Computed values

Compound  System  Functional  Remark  Activation energy from the adsorbed state [eV]  E_TS − E(separated reactants) [eV]
α-cristobalite SiO2(101) with 4.9 Si-H per nm²  reaction MoOCl4 → MoOCl4* (with its Mo=O added across a bond of the surface's Si, which opens), 1.63 nm² cell  rev-vdW-DF2//r²SCAN+rVV10  r2SCAN+rVV10 missed its lab check on barriers  1.50  1.07